We ran PBEsol on ordered Mg0.5Hg0.5S in P3m1, trigonal and found that its min. optical phonon freq. at Γ (imag. as negative) is 44.74 cm^-1.